{"compound": "[CH3][N]1[Si]2[N]([CH3])[C]12[CH3] adsorbed on Ir(111)", "method": "rev-vdW-DF2", "shortest Si–Ir bond length between adsorbate and surface [Å]": 2.33, "length of the longest C-N bond within the adsorbed species [Å]": 1.44, "length of the longest N-Si bond within the adsorbed species [Å]": 1.88, "d_Si–C of the adsorbed species [Å]": 2.32, "d(C–C) in the adsorbate [Å]": 1.49}
{"compound": "SiCl* on Si-terminated IrSi(011) (setting with b < a < c)", "method": "rev-vdW-DF2", "shortest Si–Ir bond length between adsorbate and surface [Å]": 2.40, "shortest adsorbate-surface Si-Si bond length [Å]": 2.58, "d_Si–Cl of the adsorbed species [Å]": 2.07}